DFT results

| Crystal | Symmetry | Method | Remark | Seebeck tensor component S$_{aa}$ at room temperature without doping [μV K⁻¹] | Seebeck tensor component S$_{aa}$ at 600 K without doping [μV K⁻¹] | Seebeck tensor component S$_{aa}$ at 900 K without doping [μV K⁻¹] | S$_{b}$ (undoped, 300 K) [μV K⁻¹] | S$_{b}$ (undoped, 600 K) [μV K⁻¹] | S$_{b}$ (undoped, 900 K) [μV K⁻¹] |
|---|---|---|---|---|---|---|---|---|---|
| SSeSnSr | #25 | r2SCAN with spin–orbit coupling | The undoped crystal's own electrons and holes change the coefficient by 10 μV/K or more up to 10¹⁸ per cm³ at 600 K and up to 10¹⁹ at 900 K, and the second set's often at heavier doping and lower temperature too. Those values hang on the gap, and on giving electrons and holes the same relaxation time. r2SCAN usually makes a gap too narrow. HSE06 gives these bands a gap of 0.47 eV | -63 | -75 | -91 | 497 | 364 | 325 |